- SnMgSi2O6, atomically thin sheet, bilayer, parallel stacking, Sn over Si: HSE06+D3 calculated band gap E_g 3.54 eV